Simulation summary

Nb2RuCo3 (R-3m) | PET-OMat-S (machine-learned potential) | E_form: -0.1 eV per atom
NiLi₂Mn₂O₆ (R3) | DFT (PBEsol) (remark: doubtful) | hole effective mass m_h* harmonically averaged over directions: 5.760 m_0
IrRh₇ (Fm3̄m) | HSE12 | electronic DOS in a window of about ±0.2 eV centered on the Fermi energy: 0.761 states/eV per atom
In₃GaAl₂As₆ (Cm), +2.4% (001) biaxial strain | TPSS | cell volume per atom: 27 Å^3/atom
RbLiIrF₆ (P312) | DFT (r2SCAN) | cell volume per atom: 16 Å^3/atom
MgNi5Al2 (I4/mmm) | PET-OMat-S (machine-learned potential) | shear modulus (VRH average): 51.97 GPa | Young's modulus (Voigt–Reuss–Hill average): 139.2 GPa | second-order elastic constant C11: 237.0 GPa | second-order elastic constant C12: 67.96 GPa | second-order elastic constant C13: 137.5 GPa | second-order elastic constant C33: 149.4 GPa
BaAgCrTe3 (P21/m), spins ferromagnetic | MS1 | net magnetic moment μ: 0.5 Bohr magnetons per atom
Cu₃SbTe₄ (I4̄2m), +2% (001) biaxial strain | PET-OMat-S (machine-learned potential) | ΔE vs. the undeformed cell: 2.866 meV atom⁻¹ | average in-plane stress (tensile positive): 0.829 GPa
Ni₂CuGa (P4/mmm), at the lattice parameters of Ni₂CuSn | SCAN+rVV10 | net magnetic moment μ: 0.0 Bohr magnetons per atom
NaBa₄Ta₃O₁₂ (Im3̄m), +1.5% shear deformation between [110] and [001] | HSEsol+SOC (remark: doubtful: the result may have an error that comes from the set-up or the analysis) | electron band mass: 0.76 m_0
Sc₃In₃SnSe₈ (R3̄m) | BEEF-vdW | electronic DOS in a window of about ±0.4 eV centered on the Fermi energy: 0.167 states/eV per atom
Sc₂S₂Se (Immm) | LAK | theoretical smallest valence-to-conduction band gap at the same k-point: 2.107 eV